{"compound": "Mo (molybdenum)", "space_group": "Im-3m, cubic", "system": "phosphorus in an interstitial position, P_PH3 = P_H2 = 1 bar, solid solution only, compounds not considered", "method": "r2SCAN+rVV10 on rescaled r2SCAN geometries", "remark": "not checked against measurements", "log₁₀ solubility of P (P/host atomic ratio) at 100 °C": -50.1, "log₁₀ solubility of P (P/host atomic ratio) at 400 °C": -27.4, "log₁₀ solubility of P (P/host atomic ratio) at 800 °C": -16.7}
{"compound": "IrAl", "space_group": "Pm-3m, cubic", "system": "phosphorus in an interstitial position, at 1 bar P2, assuming no compound formation", "method": "PBEsol on rescaled r2SCAN geometries", "remark": "not checked against measurements; the real crystal is probably full of vacancies, unlike this ideal one; the small cell strains the interstitial, raising its energy", "log₁₀ solubility of P (P/host atomic ratio) at 100 °C": -75.9, "log₁₀ solubility of P (P/host atomic ratio) at 400 °C": -44.0, "log₁₀ solubility of P (P/host atomic ratio) at 800 °C": -29.1}
{"compound": "Cu (copper)", "space_group": "Fm-3m, cubic", "system": "P–vacancy complex, exposed to P2 gas at 1 bar, equilibrium vacancy population, compound formation suppressed", "method": "PBEsol on rescaled r2SCAN geometries", "remark": "not checked against measurements; beyond the dilute limit, so only a formal value", "log₁₀ solubility of P (P/host atomic ratio) at 100 °C": 11.5, "log₁₀ solubility of P (P/host atomic ratio) at 400 °C": 4.6, "log₁₀ solubility of P (P/host atomic ratio) at 800 °C": 1.5}